{"compound": "a shorted capacitor of polar (Pca21) Hf0.5Zr0.5O2 (001) between Ti-ended TiN(111) electrodes", "system": "8 cation planes thick, ordered alloy, rock-salt TiN strained to fit the film, abrupt single-domain model, polarization counted from cubic fluorite, with 1/2 F added for each outermost cation at its top interface, polarized away from the top interface", "method": "RPBE on r2SCAN+rVV10 geometries", "remark": "not checked against measurements; the reference film became distorted at an interface", "shift of the top interface's electron barrier from the stoichiometric interface's [eV]": -0.25}
{"compound": "an adlayer of atomic Br on Sc/Si-terminated ScSi(010) (axes c < a < b)", "system": "1.16 nm² cell", "method": "optB88-vdW//rev-vdW-DF2", "remark": "not checked against measurements; the surface itself rearranges; at best metastable in rev-vdW-DF2; the program warned about an electronic state", "mean formation energy per adsorbate (10.3 per nm², against Br2(g)) [eV]": -2.03}
{"compound": "metathesis reaction InCl3 + Si2H6 → InHCl2 + SiH3SiH2Cl in the gas phase", "method": "transition-state theory with Eckart tunneling on ωB97M-V//ωB97X-D3(BJ)", "remark": "not checked against measurements", "log10 of the rate constant in cm³ molecule⁻¹ s⁻¹ (100 °C, high-pressure limit)": -23.7, "log10 of the rate constant in cm³ molecule⁻¹ s⁻¹ (200 °C, high-pressure limit)": -21.7, "log10 of the rate constant in cm³ molecule⁻¹ s⁻¹ (300 °C, high-pressure limit)": -20.3, "log10 of the rate constant in cm³ molecule⁻¹ s⁻¹ (400 °C, high-pressure limit)": -19.4}
{"compound": "Pb_B defect in a freestanding h-BN monolayer", "method": "rev-vdW-DF2", "most stable charge with Fermi level in mid gap [e]": -1}
{"compound": "the reaction 3 NiCp(NO)(g) + SiCl4(g) + 7/2 H2(g) → Ni3Si(s) + 3 CpH(g) + 3 NO(g) + 4 HCl(g)", "method": "RPBE//rev-vdW-DF2", "remark": "this method missed its lab check, putting depositions too far uphill", "electronic reaction energy [eV]": 4.03, "reaction free energy with each gas at 1 bar (200 °C) [eV]": 1.89, "reaction free energy with each gas at 1 bar (300 °C) [eV]": 1.43, "reaction free energy with each gas at 1 bar (400 °C) [eV]": 0.99}
{"compound": "pseudomorphic Ta/Al(100)", "system": "3 ML film", "method": "r2SCAN+rVV10", "work function [eV]": 4.90, "shortest distance from the first layer to substrate Al [Å]": 2.83, "magnitude of the top layer's Hirshfeld spin moment per atom [μB]": 0.00, "top layer's d-band centre relative to the Fermi level [eV]": 1.03}
{"compound": "bulk solid CoCl2", "space_group": "R-3m", "system": "etch reaction CoCl2(s) + THF(g) → CoCl2(THF)(g)", "method": "RPBE//r2SCAN+rVV10", "remark": "only r2SCAN+rVV10 has a lab check's verdict", "overall reaction energy per atom removed [eV]": 0.23}
{"compound": "two H trapped at one O vacancy in amorphous InGaZnO4", "method": "HISS", "remark": "a learned potential made the glass; not checked against measurements; some of its traps are shallow in r2SCAN, and may ionise in a larger cell", "standard deviation over sites of the transition level (+2/0) [eV]": 0.23, "standard deviation over sites of the transition level (+2/0, after any downhill hop at each charge) [eV]": 0.26}
{"compound": "reaction of H2O2 with Si(SiH3)2(OSiH3)2 in water to give H2O and Si(SiH3)(OSiH3)3", "system": "un-ionized molecules at 1 M in pure water, without explicit solvation", "method": "r2SCAN-D4/SMD//B3LYP-D4", "remark": "checked against only a few measurements", "Gibbs energy of reaction at 25 °C [kJ/mol]": -537.5}
{"compound": "gaseous Zr(vinyl)(OMe)3⁻", "system": "doublet, anion of: trimethoxo(vinyl)zirconium", "method": "ωB97X-D3(BJ)", "remark": "the ion is at best metastable", "largest O-Zr-O angle [degrees]": 146}
{"compound": "gas-phase ion-pair formation e⁻ + Hf(EtCp)(NMe2)3 → Hf(EtCp)(NMe2)2⁺ (rearranged) + NMe2⁻ + e⁻", "method": "PBE0-D3(BJ)//ωB97X-D3(BJ)", "remark": "not checked against measurements", "thermochemical threshold energy at 0 K [eV]": 8.19}
{"compound": "α-quartz SiO2", "space_group": "P3221", "system": "B on Si's site next to Ge on Si's site, charge +1, spin 1, about C1 symmetry, nucleus: O with 2 Si at 1.59 to 1.63 Å, 2.6 Å from the atom with the most spin", "method": "r2SCAN on HSE06 geometries", "remark": "HSE06, which gave the structure, may spread the hole too far", "quadrupole coupling eQVzz/h of ¹⁷O [MHz]": -5.06, "net spin on the atom (in its Voronoi cell) [electrons]": 0.067}
{"compound": "oxygen vacancy in amorphous In–Ga–Zn–O (In:Ga:Zn = 4:1:1)", "system": "S6 (174-atom structural model)", "method": "HISS + transition-state theory with r2SCAN prefactors", "remark": "a learned potential made the glass; not checked against measurements", "activation energy of the defect's diffusivity (charge +2, 100 to 400 °C) [eV]": 1.53, "log10 of the diffusivity's Arrhenius prefactor in cm²/s (charge +2, 100 to 400 °C)": 0.0}
{"compound": "gaseous AlMe(tBu)", "system": "name: (tert-butyl)(methyl)aluminium", "method": "binary-encounter-Bethe (BEB) theory on Hartree-Fock orbitals with an ωB97M-V threshold", "remark": "not checked against measurements", "peak total electron-impact ionization cross section [Å²]": 17.5, "electron energy at the peak of the ionization cross section [eV]": 68}
{"compound": "Ru(EtCp)2 adsorbed on bare InP(110)", "system": "coverage 0.68 per nm², intact", "method": "r2SCAN+rVV10", "deformation energy of the surface [eV]": 0.09, "deformation energy of the adsorbate [eV]": 0.07, "interaction energy of the deformed adsorbate and surface [eV]": -1.17, "nonlocal dispersion term of the adsorption energy [eV]": -0.59}
{"compound": "Zn-substituted polar orthorhombic Hf0.5Zr0.5O2 with Zn on 3.12% of cation sites and 1.56% of the O sites vacant to compensate it", "system": "(111) growth plane, -2% biaxial strain, disorder represented by a single quasi-random Zr16Hf15ZnO63 supercell", "method": "GGA-PBEsol", "remark": "not checked against measurements", "lattice constant a [Å]": 5.194, "lattice constant b [Å]": 5.005, "lattice constant c [Å]": 5.037}
{"compound": "gas-phase bond fission of AcOH yielding OAc + H", "system": "parent molecule: acetic acid", "method": "r2SCAN-D4//ωB97X-D3(BJ)", "remark": "not checked against measurements", "bond dissociation energy at 0 K [eV]": 4.24}
{"compound": "bare C54-TiSi2(001) slab", "system": "HfCl4 adsorbed on a full inhibitor layer of butanethiol (bound by BuSH → C4H9S* + H*; 5.1 per nm²), less one molecule per cell,, 1.57 nm² supercell, gas pressure 10 Pa", "method": "transition-state theory on rev-vdW-DF2//r2SCAN+rVV10", "remark": "not checked against measurements; it binds more strongly between the inhibitors; rates may be too high at low temperature; the slab has a lower form; with estimated vibrations", "log10 of the equilibrium fractional coverage by the intact molecule, ignoring reactions (250 °C)": -9.3}
{"compound": "TiN(100) (clean surface)", "system": "reaction Ru(PhEt)(Et-chd) → Ru(PhEt)* + Et-chd* (Ru(PhEt)(Et-chd) = (1-ethyl-1,4-cyclohexadiene)(ethylbenzene)ruthenium) at a full inhibitor layer of ethanol (bound by EtOH → C2H5O* + ½ H2; 6.7 per nm²), less one molecule per cell,, 1.78 nm² supercell, gas pressure 10 Pa", "method": "transition-state theory on optB88-vdW//r2SCAN+rVV10", "remark": "not checked against measurements; from a constrained structure, not a true saddle; its electronic state is in doubt; the final products' energy is unknown; with estimated vibrations", "log10 of the net rate per site in s⁻¹, ignoring competing reactions (150 °C)": -55.9, "log10 of the net rate per site in s⁻¹, ignoring competing reactions (250 °C)": -45.5, "log10 of the net rate per site in s⁻¹, ignoring competing reactions (350 °C)": -38.4}
{"compound": "gaseous SiOCl", "system": "name: chlorooxosilicon", "method": "ωB97M-V//ωB97X-D3(BJ)", "O 2p share of the extra electron's orbital in the relaxed anion [%]": 31, "Si 3s share of the extra electron's orbital in the relaxed anion [%]": 29, "Cl 3p share of the extra electron's orbital in the relaxed anion [%]": 20, "Si 3p share of the extra electron's orbital in the relaxed anion [%]": 14, "share of the extra electron's orbital in the relaxed anion that lies outside the free atoms' occupied shells [%]": 5, "root-mean-square radius of the extra electron's orbital in the relaxed anion [Å]": 1.9}
{"compound": "monoclinic (P21/c) HfO2 with Gd on 12.5% and Ti on 6.25% of cation sites and compensating vacancies on 3.12% of O sites", "system": "0 GPa, Hf26Gd4Ti2O62 quasirandom supercell, single configuration", "method": "LDA", "remark": "not checked against measurements", "shortest edge of the pseudocubic cell [Å]": 5.098, "middle edge of the pseudocubic cell [Å]": 5.170, "longest edge of the pseudocubic cell [Å]": 5.212}
{"compound": "TS(InF3 + SiH4 → In(SiH3)F2 + HF, gas-phase silylation)", "system": "on the S = 0 spin surface", "method": "ωB97X-D3(BJ)", "H-F distance (forming bond) [Å]": 1.25, "H-F Mayer bond order (forming bond)": 0.35}
{"compound": "non-crystalline In–Ga–Zn oxide with [In]:[Ga]:[Zn] = 3:1:2", "system": "Zn atom (neighbours O at 1.86, 1.91 and 1.97 Å; nearest metal Zn at 2.72 Å; 2.33 Å from the defect) at an O vacancy (charge +2; the missing O was bonded to 1 In, 1 Ga and 2 Zn; nearest metals Zn at 2.0 Å, Zn at 2.3 Å, In at 2.6 Å, Ga at 2.6 Å and In at 3.3 Å)", "method": "HSE06 on r2SCAN geometries", "remark": "such values missed their lab check; a learned potential made the glass", "quadrupole coupling C_Q of ⁶⁷Zn [MHz]": 50.5, "field-gradient asymmetry η": 0.59}
{"compound": "pristine ruthenium (0001) substrate", "system": "N atom (bonded to 2 H and C, and to Ru of the surface) of intact adsorbed aniline, coverage = 0.99/nm2", "method": "PBEsol ΔSCF on r2SCAN+rVV10 geometries", "remark": "not checked against measurements", "core-level N 1s binding-energy shift (relative to N bonded to 2 H and C in gaseous aniline, after adding the adsorbate-free surface's work function) [eV]": 0.39}
{"compound": "HfO4Si", "space_group": "I4_1/amd, #141", "system": "substitutional Bi on the Hf site, charge-state-specific ground-state geometry", "method": "HSE06", "remark": "not checked against measurements", "lowest principal value of the elastic dipole (positive if it expands the crystal) (charge -1, Fermi level at the valence band top) [eV]": 20.8, "middle principal value of the elastic dipole (positive if it expands the crystal) (charge -1, Fermi level at the valence band top) [eV]": 20.8, "highest principal value of the elastic dipole (positive if it expands the crystal) (charge -1, Fermi level at the valence band top) [eV]": 22.0}
{"compound": "SnO2 (P42/mnm) with a substitutional tungsten concentration of 1.7×10²¹ cm⁻³ (6.25% of the tin positions)", "system": "neutral dopants on a regular lattice, r2SCAN cell of the dopant-free crystal, SOC off", "method": "r²SCAN", "remark": "not checked against measurements; dopant states pin the Fermi level, so the carrier count is an estimate", "mean energy of the third-lowest majority-spin W d level in the conduction band (above the valence band edge) [eV]": 3.63, "bottom of the third-lowest majority-spin W d level in the conduction band (above the valence band edge) [eV]": 3.59, "top of the third-lowest majority-spin W d level in the conduction band (above the valence band edge) [eV]": 3.77, "filling of the third-lowest majority-spin W d level in the conduction band [%]": 0.0, "share on W of the third-lowest majority-spin W d level in the conduction band [%]": 72}
{"compound": "breakup of the free BaCl⁺ molecular ion into atomic barium and Cl⁺", "method": "ωB97M-V//ωB97X-D3(BJ)", "remark": "not checked against measurements", "dissociation energy at 0 K [eV]": 12.66}
{"compound": "reaction Ir(CH2CHCHCH2)(Cp)* + H* → Ir(CH2CHCHCH2)* + CpH* on Ir(211)", "method": "optB88-vdW//rev-vdW-DF2", "remark": "the same calculation in rev-vdW-DF2 missed its lab check; the barrier may be far too high, as the path may not begin at the reactant's lowest pose; DFT didn't follow the whole path", "activation barrier from the separately adsorbed reactants [eV]": 2.30}
{"compound": "RuH2(PF3) on the Al-terminated (100) surface of RuAl", "method": "optB88-vdW//rev-vdW-DF2", "remark": "the same calculation in rev-vdW-DF2 missed its lab check", "formation energy (against Ru(s), HF(g), PH3(g) and H2(g)) [eV]": -3.63}
{"compound": "interstitial H near the interface of amorphous Al2O3 on amorphous InGa3Zn2O8", "system": "5.7 Å into the amorphous Al2O3 from interface 2, bonded to 1 O at charge +1, bonded to 2 Al at charge -1", "method": "HSE06", "remark": "one site in one model", "net spin moment (charge state +1) [μB]": 0.00, "length of the H atom's shortest bond, to O (charge state +1) [Å]": 0.969, "intrinsic atomic orbital (IAO) charge of the H atom (charge state +1) [e]": 0.40}
{"compound": "aqueous-phase [Ag(HSO4)(H2O)3]", "system": "roughly tetrahedral, singlet, ligand bound by 1 sulfuryl O, protonated at sulfuryl O; ligand, in any protonation state: sulfate", "method": "ωB97M-V/SMD//B3LYP-D4 with no outer waters", "intrinsic atomic orbital charge on Ag [e]": 0.77, "intrinsic atomic orbital charge on the hydrogen sulfate ligand [e]": -0.98, "mean intrinsic atomic orbital charge per water ligand [e]": 0.07, "intrinsic atomic orbital charge on the most positive H [e]": 0.433}
{"compound": "tetragonal (P42/nmc) HfO2 with Ce on 6.25% of the cation sites", "system": "clamped to the polar phase's (001) plane at -3% biaxial strain, in its own lowest orientation, one quasi-random Hf30Ce2O64 cell", "method": "r2SCAN+rVV10", "volume per cation site [Å³]": 32.70, "mean in-plane stress (positive if tensile) [GPa]": -9.4}